Calculated properties

Crystal; Space group; Functional; Remark; Mean electron mass [electron masses]
orthorhombic F7KLa2; Cmmm, orthorhombic; DFT-PBEsol; -; 0.69
tetragonal Cd5SSe4; I-4, tetragonal; PBEsol+D3(BJ); -; 0.06
trigonal KNaP2Zn2; P-3m1, trigonal; DFT (LDA); doubtful; 0.14
trigonal BaBeHSb; P3m1, trigonal; DFT-PBEsol; -; 0.96
tetragonal Mg2Se2TeZn; I-4m2, tetragonal; DFT-PBEsol; -; 0.15
triclinic AgAlSe3SiTe; P1, triclinic; DFT-PBEsol; doubtful; 0.20
tetragonal AgCl2Li; P-4m2, tetragonal; AM05; -; 0.42
tetragonal SSe2TeZn4; P-4m2, tetragonal; GAM; -; 0.11
orthorhombic CsHIRb3Te; Imm2, orthorhombic; rMGGAC; -; 0.55
MgZn4S4Se; R3m; r²SCAN+D3(BJ); -; 0.20
RbAlSiO4; I-4; DFT (r2SCAN); -; 0.50
rhombohedral AlAs2Ga4P3; R3m, rhombohedral; DFT (r2SCAN); doubtful; 0.14